First-principles data

PBEsol run on isolated Ru adatom at the A-type step (square microfacet) of Ru(0001), with every third edge site occupied by Cu (remark: the added element's arrangement is assumed) finished: total-energy difference, adatom at the base of the step minus adatom on the terrace = -1.109 eV
PBEsol run on lone copper adatom at a B step on Cu(111) whose edge has cobalt in every second site (remark: the added element's arrangement is assumed) finished: total-energy difference, adatom at the base of the step minus adatom on the terrace = -0.790 eV
RPBE run on lone iridium adatom at a B step on Ir(111) whose edge has titanium in every second site (remark: the adatom is metastable, as it's lower once it enters or rearranges the surface; the added element's arrangement is assumed) finished: total-energy difference, adatom at the base of the step minus adatom on the terrace = -0.906 eV
RPBE run on single Cu adatom at a close-packed step of Mo(110) finished: total-energy difference, adatom at the base of the step minus adatom on the terrace = -0.452 eV
RPBE run on single Rh adatom at an Al-substituted A-type step of Rh(111), with every second edge atom replaced by Al (remark: the added element's arrangement is assumed) finished: total-energy difference, adatom at the base of the step minus adatom on the terrace = -1.211 eV